Calculated properties

compound	space group	case	method	remark	result
NbFeSb	F-43m	-	PET-OMat-S (machine-learned potential)	-	isotropic shear modulus μ (Hill approximation) 88.34 GPa; polycrystalline Young's modulus (Hill) 220.2 GPa; second-order elastic constant C11 310.3 GPa; second-order elastic constant C12 62.21 GPa; second-order elastic constant C44 70.20 GPa; Poisson's ratio ν_H in the Hill approximation 0.247
tetragonal ordered InP₀.₅As₀.₅	P4̄m2	+1% biaxial strain in the (110) plane	GFN1-xTB (tight binding)	without LO-TO splitting	top zone-centre optical mode 324 1/cm